* CSi5 (space group P3m1): HSE06 D(E) averaged from about 0.2 eV below to about 0.2 eV above E_F 0.013 states/eV per atom
* MgYZn2Al (space group I-4m2): LDA D(E) averaged from about 0.2 eV below to about 0.2 eV above E_F 0.458 states/eV per atom
* InGa3NAs3 (space group Pm), +2% biaxial strain in the (010) plane: r2SCAN D(E) averaged from about 0.2 eV below to about 0.2 eV above E_F 0.045 states/eV per atom, strain-induced change in total energy 9.070 meV/atom, average in-plane stress (σ_xx + σ_yy)/2 (tensile > 0) 3.401 GPa
* ordered GaP0.5Sb0.5 (space group R3m): r2SCAN D(E) averaged from about 0.2 eV below to about 0.2 eV above E_F 0.019 states/eV per atom